Compound	Theory	Energy relative to the starting structure [eV]
Si: silicon with 1 B and 1 P added, and 4 Si removed, structure 3b3748	r²SCAN	-0.32